formula; symmetry; method; lattice parameter a [Å]; ρ_calc [g/cm^3]; ⟨d_NN⟩ [Å]
V₂CrFe; Fm3̄m, No. 225; r²SCAN; 5.730; 7.406; 2.481